First-principles data

hexagonal ZrTa₈AlC₆ (zirconium tantalum aluminum carbide) (P-6m2), +1.6% biaxial strain in the (0001) plane by DFT-PBEsol → density of states N(E) averaged over approximately EF ± 0.4 eV 0.410 states/eV per atom, E_strain 10.54 meV/atom, mean in-plane stress (negative in compression) 7.893 GPa
Mo3SnSe8 (P-6m2) by DFT (LDA) → density of states N(E) averaged over approximately EF ± 0.4 eV 0.179 states/eV per atom
Pd2Ni3 (C2/m), no spin by WC (remark: doubtful) → density of states N(E) averaged over approximately EF ± 0.4 eV 1.981 states/eV per atom
cubic CuRh₂O₄ by PW91+U (remark: doubtful: the average over energy may be far from the value at the Fermi level itself, and can even change the other way) → density of states N(E) averaged over approximately EF ± 0.4 eV 0.635 states/eV per atom, DOS spin polarization near EF -30.05 %
NbMoGe2Si2 (Pm), +1.5% biaxial strain in the (001) plane, other dimensions held by DFT-r2SCAN → density of states N(E) averaged over approximately EF ± 0.4 eV 0.326 states/eV per atom, E_strain 8.015 meV/atom, mean in-plane stress (negative in compression) 5.482 GPa
trigonal ZrMoN₂ (zirconium molybdenum nitride) (P-3m1), P-3m1 order with 8% unlike pairs by DFT-r2SCAN → density of states N(E) averaged over approximately EF ± 0.4 eV 0.430 states/eV per atom, energy relative to the ordered P3m1 structure 11.40 meV/atom
Ta5NbRu6 (C2/m), at 6 GPa by DFT-r2SCAN → density of states N(E) averaged over approximately EF ± 0.4 eV 0.765 states/eV per atom
monoclinic Ru₂CoNiSi₈ (ruthenium cobalt nickel silicide) (C2/m) by DFT (LDA) → density of states N(E) averaged over approximately EF ± 0.4 eV 0.242 states/eV per atom